HSE06 hybrid DFT predicts that phosphorus diffusion via O-Si⁴⁺-O around site 79 in amorphous SiO$_{2}$ model A (Si-O-Si bond angles of 137° and 138°) has an energy of formation relative to the atom in the silicon crystal of 2.69 eV, an energy after the jump minus energy before of -0.04 eV and a diffusion barrier of 1.47 eV.
r²SCAN (VASP, relaxed, arrangements: 3, force limit: 0.04) predicts that the Si(0)–Si(+2)–O pathway for silicon migration at the rough interface of (001)-oriented silicon with SiO$_{2}$ (entry 30: Si–Si = 2.35 Å, Si–O–Si = 144°) has an energy of formation relative to the atom in the silicon crystal of 4.22 eV.
HSE06 hybrid DFT predicts that the thick, rough Si(001)/SiO$_{2}$ interface model A with one As atom hopping along Si(1+)-Si(2+)-O (entry #16, Si-Si distance 2.37 Å, Si-O-Si angle 136 degrees) has an energy of formation relative to the atom in the silicon crystal of 1.93 eV, an energy after the jump minus energy before of 1.37 eV and a diffusion barrier of 1.77 eV.
HSE06 (CP2K, on relaxed structures, auxiliary basis: admm-tz2p) predicts that O hopping along Si⁰-Si³⁺-O at a Si(110)/SiO2 interface, model H (entry 52: Si-Si 2.31 Å, Si-O-Si 146°) at +1.0% strain has an energy of formation relative to the atom in the silicon crystal of -1.26 eV.